First-principles data

tantalum diantimonide [I4/mcm, no. 140] / DFT-r2SCAN / average volume of tantalum atoms by Bader partitioning 16.5 Å^3 / average volume of antimony atoms by Bader partitioning 24.9 Å^3
C₁₄H₂₀CoN₁₈S₂ [P1̄, no. 2] / r²SCAN+rVV10 / elastic constant C11 20.3 GPa / elastic constant C12 8.2 GPa / elastic constant C13 13.0 GPa / elastic constant C22 20.9 GPa / elastic constant C23 12.9 GPa / elastic constant C33 35.6 GPa
Tl₄PbTe₃ [I4/mcm, no. 140] / r²SCAN+rVV10 / conduction-band effective mass parallel to the ab plane 0.21 mₑ / electron effective mass along c 0.061 mₑ
Li₁₅Au₄ [I4̄3d, no. 220] / DFT-r2SCAN / unscreened plasma energy of the conduction electrons 3.26 eV / first (lowest) plasmon energy 4.02 eV / width of the transparency window above the plasmon 0.17 eV / plasmonic figure of merit −ε′/ε″ at 633 nm 1.8 / solar absorptance α_s (opaque) 18 % / daylight transmittance of a 10 nm film 42 %